{"compound": "V2WTi2", "space_group": "R-3m, No. 166", "method": "vdW-DF-cx", "density of states within about 0.2 eV of the Fermi level [states/eV per atom]": 1.485}
{"compound": "Ca2SnTe3", "space_group": "P-3m1", "method": "PET-OMat-S (machine-learned potential)", "volume [Å³ per atom]": 33.1}
{"compound": "LaCo2B2", "space_group": "I4/mmm, No. 139", "system": "at p = 6 GPa", "method": "r2SCAN meta-GGA", "resistivity times mean free path, ρλ (along c) [10⁻¹⁶ Ω m²]": 11.13}
{"compound": "W3P2N", "space_group": "R32, No. 155", "method": "HSE06 hybrid DFT", "density of states within about 0.4 eV of the Fermi level [states/eV per atom]": 0.403}
{"compound": "MgGeAs2", "space_group": "Pna2_1, No. 33", "method": "r2SCAN meta-GGA", "mean electron effective mass [electron masses]": 0.40}
{"compound": "SrCO3", "space_group": "R3m, No. 160", "system": "ε_[0001] = -0.75%, uniaxial", "method": "HSE06 hybrid DFT", "theoretical band gap [eV]": 6.30}
{"compound": "Ga2Te3", "space_group": "Cm, No. 8", "method": "DFT (PBEsol)", "lattice constant a [Å]": 7.249, "lattice constant b [Å]": 12.44, "lattice constant c [Å]": 4.141, "density [g/cm³]": 5.657, "mean distance to the nearest neighbour [Å]": 2.597, "mean distance from Ga to its 4 nearest neighbours [Å]": 2.640, "experiment": "Ga2Te3 (sphalerite, F-43m): density = 5.75 g/cm³"}
{"compound": "Ba2CaB2Se4S2", "space_group": "P-1, No. 2", "method": "HSE06 hybrid DFT", "volume [Å³ per atom]": 26.6}
{"compound": "NaLiMgTe2", "space_group": "P3m1, No. 156", "method": "r2SCAN meta-GGA", "theoretical smallest direct gap [eV]": 2.583}
{"compound": "epsilon-Ti2N", "space_group": "P42/mnm", "system": "+1.5% uniaxial strain along [110], other dimensions held", "method": "PET-OMat-S (machine-learned potential)", "remark": "without LO-TO splitting", "highest zone-center phonon frequency [cm⁻¹]": 614}
{"compound": "zinc-blende MgSe", "space_group": "F-43m", "system": "+1.2% biaxial strain in the (001) plane", "method": "WC", "volume [Å³ per atom]": 26.9}
{"compound": "InGaAl2P4", "space_group": "Pmm2, No. 25", "method": "SCAN", "theoretical band gap [eV]": 1.85}
{"compound": "CuIrGeS4", "space_group": "Imma, No. 74", "method": "DFT (PBEsol)", "bulk modulus [GPa]": 111}
{"compound": "InNiSb", "space_group": "F-43m", "method": "vdW-DF3-opt2", "density of states within about 0.2 eV of the Fermi level [states/eV per atom]": 0.386, "mean Fermi velocity [10⁵ m/s]": 7.397, "shear modulus (Hill average) [GPa]": 33.26, "Young's modulus (Hill average) [GPa]": 88.48, "elastic constant C11 [GPa]": 143.4, "elastic constant C12 [GPa]": 58.51}
{"compound": "RhPtAl2", "space_group": "Fm-3m", "method": "SevenNet-0 (machine-learned potential)", "formation energy [eV per atom]": -1.04}
{"compound": "K3InI4", "space_group": "I4/mmm", "system": "+2% uniaxial strain along [100]", "method": "r2SCAN meta-GGA", "remark": "without LO-TO splitting", "highest zone-center phonon frequency [cm⁻¹]": 112}